Q: What does HSE06 give for cobalt replacing germanium in rutile germanium dioxide (charge 0, spin 1/2, about D2h symmetry, nucleus: O with 3 Ge at 1.86 to 1.91 Å, 3.46 Å from the atom with the most spin, mean of 4 alike)?
A: The isotropic ¹⁷O hyperfine coupling a is 0.36 MHz, the axial ¹⁷O hyperfine coupling b (A∥ = a + 2b) is 0.27 MHz, the quadrupole coupling eQVzz/h of ¹⁷O is 7.92 MHz, the field-gradient asymmetry η is 0.05 and the net spin on the atom (in its Voronoi cell) is 0.000 electrons.

Q: What does optB88-vdW//rev-vdW-DF2 give for atomic H adsorbed on Rh(211) precovered with 3.7 Si per nm² (1.07 nm² cell) (remark: the same calculation in rev-vdW-DF2 missed its lab check on clean surfaces)?
A: The formation energy (against H2(g)) is -0.53 eV and the change in adsorption energy from the clean surface (positive if weaker) is -0.01 eV.